DFT results

B24 C1 Mg2 in P-4n2 was studied in r²SCAN, where its theoretical density equals 2.62 g/cm^3, its energy relative to competing phases equals -29 meV/atom and its cohesive energy (E_coh) equals 6.07 eV atom⁻¹. Within r2SCAN, quasi-harmonic to first order, Na3InP2 in P21/c is found to have a mean linear thermal expansion coefficient at 300 K from r2SCAN of 22.5 10⁻⁶/K, a r2SCAN Grüneisen parameter γ at 300 K of 1.41 and a (∂P/∂T)_V at 300 K (r2SCAN) of 2.48 MPa/K. Within r²SCAN, TiCH in F-43m is found to have a V/N of 8.9 A^3/atom. Y₄CdBr₁₂ (yttrium cadmium bromide) in C2/m was studied in r2SCAN+rVV10 with independent particles and HSE06's gap, where absorption reaches 1 per μm (remark: by direct transitions alone, 0.50 eV above the indirect gap), where its photon energy at which the absorption coefficient reaches 1 μm⁻¹ equals 1.43 eV.